DFT results

[transition-state theory on r²SCAN+rVV10] clean Mo(110) surface, reaction Al(iBu)3 → Al(iBu)2* + iBu* (Al(iBu)3 = triisobutylaluminium) at a full inhibitor layer of (dimethylamino)trimethylsilane (bound by SiMe3(NMe2) → SiC5H14N* + ½ H2; 2.0 per nm²), less one molecule per cell,, 1.54 nm² supercell, gas pressure 10 Pa (remark: not checked against measurements; with estimated vibrations): Arrhenius activation energy of the reaction from the adsorbed state (250 °C) = 0.17 eV, log10 of the prefactor of the reaction from the adsorbed state in s⁻¹ (250 °C) = 13.1, log10 of the rate constant of the reaction from the adsorbed state in s⁻¹ (250 °C) = 11.4, log10 of the reverse rate constant in s⁻¹ (250 °C) = 6.6, log10 of the reaction probability per collision (250 °C) = 0.0
[rev-vdW-DF2//r²SCAN+rVV10] (2×1)-reconstructed Si0.5Ge0.5(100) with each dimer atom capped by one Cl, reaction Cl* + PH2(tBu) → H* + PH(tBu)Cl (PH2(tBu) = (tert-butyl)phosphine), supercell area of 1.22 nm² (remark: not checked against measurements; one random arrangement of the alloy): reaction energy (from the separated reactants to the adsorbed products) = 0.00 eV, reaction energy (from the separated reactants to the separated products) = 0.40 eV, desorption energy of the gaseous product = 0.40 eV
[r²SCAN+rVV10] clean Ru(0001) surface, reaction Ru(tmm)(CO)3 → C7H5O3Ru* + H* (by C-H scission; Ru(tmm)(CO)3 = tricarbonyl(trimethylenemethane)ruthenium) at a full inhibitor layer of imidazole (bound by imidazole → C3H3N2* + ½ H2; 4.4 per nm²), less one molecule per cell,, supercell area of 1.57 nm² (remark: not checked against measurements; the top may be a constrained point on the way into the layer): transition-state energy (relative to the separated reactants) = -0.14 eV, activation barrier (from the adsorbed state) = 0.68 eV, shift of the transition-state energy by the inhibitor (inhibited less uninhibited surface, each at its best site) = 3.49 eV
[optB88-vdW//r²SCAN+rVV10] amorphous Si3N4 with 4.3 NH2 and 4.3 NH per 100 Å² of surface, reaction N-H* + Co(iPr-amd)2 → N-Co(iPr-amd)* + HiPr-amd (Co(iPr-amd)2 = bis(N,N'-diisopropylacetamidinato)cobalt), supercell area of 2.33 nm² (remark: not checked against measurements; its edge-sharing tetrahedra may be unusually reactive; one patch of a glass that a learned potential made; the slab has a lower form): reaction energy (from the separated reactants to the adsorbed products) = -1.43 eV, reaction energy (from the separated reactants to the separated products) = -0.17 eV, reaction energy (from the separated reactants to the separated products, with the surface annealed) = -0.33 eV, desorption energy of the gaseous product = 1.25 eV